First-principles data

crystal; symmetry; case; theory; remark; result
hexagonal niobium diboride; -; +1.6% biaxial strain in the (10-10) plane; DFT-PBEsol; -; lowest optical phonon at the zone centre (negative if imaginary) 398.3 cm⁻¹
Cu₂ZnHfS₄; I4̄2m; +1.6% biaxial strain in the (001) plane, other dimensions held; PET-MAD-S 1.6+D3(BJ) (machine-learned potential); -; "energy relative to the unstrained cell 5.501 meV/atom; mean in-plane stress, positive in tension 2.744 GPa"
hafnium tungstate; P3̄m1; -1.6% biaxial strain in the (0001) plane; rVV10; -; volume 16 Å³/atom
Cs₂Sr₂AsSb; P4mm; -; DFT-r2SCAN; -; volume 45 Å³/atom
Ba₂ScO₃Cl; P4/nmm; -; AM05; -; hole mass (harmonic mean over directions) 2.210 m_e
InSbTeO₆; P312; -; DFT-PBEsol; -; volume 16 Å³/atom
CrPt₅; P4/mmm; -; HISS; -; magnetic moment 0.3 μB/atom
ordered Mg₀.₅Zn₀.₅S; R3m; -; HSE12; -; calculated band gap 4.0 eV
Ca₂ZnGa; Fm3̄m; -; PBEsol+D3; -; calculated band gap 0.0 eV
iodine bromide; Cmcm; on the lattice of ICl; r²SCAN+D3(BJ); without LO-TO splitting; highest zone-center phonon 192 cm-1
LaInOSe₂; P4/nmm; -; DFT-r2SCAN; -; formation energy -2.0 eV/atom
ordered Hf₀.₅Ti₀.₅S₂; P3̄m1; +1.2% biaxial strain in the (0001) plane; SCAN+rVV10; -; volume 21 Å³/atom